First-principles data

Within rev-vdW-DF2, gaseous Hf(hmds)2Cl2 (from the crystal with space group P212121, 4 formula units per primitive cell, hypothetical packing copied from the Ti analogue) is found to have a permanent electric dipole moment (μ) of 2.74 D, an average Hf–Cl bond length of 2.350 angstrom and an average Hf–N bond length of 2.028 angstrom.

Within harmonic transition-state theory on rev-vdW-DF2, I abstraction from adsorbed cyclo[CH(SiI₃)CHCHCHCH] giving adsorbed cyclo[CH(SiI₂)CHCHCHCH] and adsorbed I on Si-terminated C54-TiSi₂(111) (remark: this method missed its lab check on barriers; the barrier may be too low, as DFT didn't follow the whole path) is found to have a log10 of the forward rate constant in s⁻¹ at 200 °C of 7.4, a log10 of the forward rate constant in s⁻¹ at 300 °C of 8.6, a log10 of the forward rate constant in s⁻¹ at 400 °C of 9.5, a log10 k_b (s⁻¹ per site, unit coverages) at 300 °C of -2.2 and a log10 γ at 300 °C, γ = reaction probability per gas-surface collision of -3.0.

Sc-doped wurtzite GaN (50% of cations replaced), dopants in full columns along [0001] (variable-cell relaxation to zero stress, Ga₂₄Sc₂₄N₄₈ supercell) was studied in HSE06 (remark: not checked against measurements), where its longitudinal bulk acoustic wave velocity along the c axis, open circuit equals 6.95 km/s.

NaAuSn (Pnma) (r²SCAN geometry, b < a < c setting) was studied in LAK + Boltzmann transport with a constant mean free path (remark: not checked against measurements), where its three-axis average of the transverse orbital MR at a field-mean free path product of 100 T nm equals 1.2 %, its three-axis average of the transverse orbital MR at a field-mean free path product of 1000 T nm equals 36 %, its longitudinal orbital MR ratio [ρ(B) − ρ(0)]/ρ(0) at Bℓ = 100 T nm, three-axis mean equals 0.55 % and its longitudinal orbital MR ratio [ρ(B) − ρ(0)]/ρ(0) at Bℓ = 1000 T nm, three-axis mean equals 10 %.